Computed values

1. hydroxylated α-cristobalite SiO2(101) with 4.9 single silanols per nm², reaction O-SiMe3* + ZrCp(NMe2)3 → O-Zr(C5H5)(NMe2)2* + SiMe3(NMe2) (inhibitor's displacement; following O-H* + SiMe3(NMe2) → O-SiMe3* + HNMe2; the grafted Si is bonded to one O of the surface), 1.63 nm² slab cell: HSE06-D3(BJ)//r²SCAN+rVV10 (remark: not checked against measurements; includes a rearrangement after desorption) product desorption energy -1.03 eV